{"compound": "Pm-3m LiTl(100) on Fm-3m HfC(100)", "method": "r2SCAN+rVV10", "interface separation energy [J m-2]": 1.47, "shortest interatomic distance across the interface [Å]": 2.17, "contact potential difference (CPD) [eV]": -0.410}
{"compound": "Sr3P2O8(0001) [R-3m]/K2Se(111) [Fm-3m] interface", "method": "r2SCAN+rVV10", "interface separation energy [J m-2]": 0.976, "shortest interatomic distance across the interface [Å]": 2.75, "dipole potential step across the interface [eV]": -0.214}
{"compound": "Cu(111) [Fm-3m]/AgAlS2(101) [I-42d] interface", "method": "r2SCAN+rVV10", "remark": "this method failed a lab check: work of separation", "interface separation energy [J m-2]": 1.49}
{"compound": "Pnma PtSi(101) on P-62m CaAgAs(10-10)", "method": "r2SCAN+rVV10", "remark": "this method failed a lab check: work of separation", "interface separation energy [J m-2]": 2.05}
{"compound": "Pm-3m SrZrO3(110) on Pbcn MgTe2O5(110), fit 2", "method": "r2SCAN+rVV10", "interface separation energy [J m-2]": 1.49, "shortest interatomic distance across the interface [Å]": 1.88, "dipole potential step across the interface [eV]": -0.602}
{"compound": "P4/mbm RbAlF4(100) on I41/amd LuVO4(110)", "method": "r2SCAN+rVV10", "interface separation energy [J m-2]": 0.921, "shortest interatomic distance across the interface [Å]": 1.89, "dipole potential step across the interface [eV]": -1.32}
{"compound": "Pm-3m TiIr3(100) on Fm-3m TaN(100)", "method": "r2SCAN+rVV10", "interface separation energy [J m-2]": 4.51, "shortest interatomic distance across the interface [Å]": 2.38, "contact potential difference (CPD) [eV]": 2.08}
{"compound": "CaF2(110) [Fm-3m]/CaSnO3(01-12) [R-3] interface", "method": "r2SCAN+rVV10", "interface separation energy [J m-2]": 1.12, "shortest interatomic distance across the interface [Å]": 2.05, "dipole potential step across the interface [eV]": -0.844}
{"compound": "W(110) [Im-3m]/ZrO2(100) [P4_2/nmc] interface", "method": "r2SCAN+rVV10", "remark": "this method failed a lab check: work of separation", "interface separation energy [J m-2]": 1.96}
{"compound": "CdF2(110) [Fm-3m]/Cu2HgGeS4(110) [I-42m] interface", "method": "r2SCAN+rVV10", "interface separation energy [J m-2]": 0.851, "shortest interatomic distance across the interface [Å]": 2.01, "dipole potential step across the interface [eV]": -1.48}
{"compound": "CuCrO2(1-102) [R-3m]/BaSb2O6(11-20) [P-31m] interface", "method": "r2SCAN+rVV10", "interface separation energy [J m-2]": 2.16, "shortest interatomic distance across the interface [Å]": 1.93, "dipole potential step across the interface [eV]": -0.0625}
{"compound": "Ag(100) [Fm-3m]/As2O5(100) [P2_12_12_1] interface, fit 2", "method": "r2SCAN+rVV10", "remark": "this method failed a lab check: work of separation", "interface separation energy [J m-2]": 1.55}